Calculated properties

Crystal	Case	Theory	Remark	Harmonic vibrational wavenumber ν̃ [cm-1]
Q³ α-cristobalite SiO2(101) surface (4.9 SiOH nm⁻²)	band of the symmetric C-H stretch of CH2 bonded to C and Mo (one mode per cell) at the reacting site after the step O-MoCl4* + BEt3 → O-MoEtCl3* + BEt2Cl (earlier: MoCl5 binds at O-H and loses Cl as HCl), 1.6 nm² cell	PBEsol	such values missed their lab check in r2SCAN+rVV10; the product may have lower forms	3010